DFT results

RuO2 in P42/mnm by vdW-DF2 => electronic density of states near the Fermi level (within about 0.2 eV) 0.584 states/eV per atom
Mo2Ta2Se3Te5, sheet, on the lattice of Mo2V2Se3Te5 by PBE+D3(BJ) => electronic density of states near the Fermi level (within about 0.2 eV) 0.433 states/eV per atom